Calculations on the (103) surface of Zr4Cu3 (space group I4/mmm) with r2SCAN yield a surface energy γ of 1.92 J/m^2.
Calculations on CdMoTeO6 (space group P-42_1m) with r2SCAN yield an ε_s of 24.5.
With r2SCAN, we obtain for the (110) surface of PdSe2 (space group C2/c) a surface energy γ of 0.65 J/m^2.
Calculations on RbSbTeO6 (space group Imma) with Boltzmann equation in the hybrid HSE06 yield a relative weight of the Wigner coherence term in κ_lat at room temperature (BTE with the HSE06 hybrid functional) of 10.17 %, a ratio of κ_L along the most conductive direction to that along the least conductive at room temperature (Boltzmann transport, HSE06) of 1.09, a min. principal κ_L (300 K, BTE, HSE06) of 3.73 W/m·K, a mean relative phonon linewidth at room temperature (HSE06) of 2.2 % and a κ_l,avg (HSE06, T = 300 K) of 3.86 W/m·K.
Calculations on CaTi(BO3)2 (space group R-3) with HSE06 yield a calculated minimum direct energy gap of 4.91 eV.
With r2SCAN, we obtain for CaHo2ZrN4 (space group I-4m2) a mean atomic volume of 13.7 Å³ per atom.
Calculations on Li4SrAl (space group Cmcm) with r2SCAN yield an E_form of -0.02 eV atom⁻¹.
Calculations on CdAl4As4Se (space group R3m) with Boltzmann equation in the hybrid HSE06 yield a relative weight of the Wigner coherence term in κ_lat at room temperature (BTE with the HSE06 hybrid functional) of 0.56 %, a ratio of κ_L along the most conductive direction to that along the least conductive at room temperature (Boltzmann transport, HSE06) of 3.69, a min. principal κ_L (300 K, BTE, HSE06) of 5.91 W/m·K, a HSE06-BTE average phonon linewidth normalized by frequency at room temperature of 0.56 % and a κ_l,avg (HSE06, T = 300 K) of 16.5 W/m·K.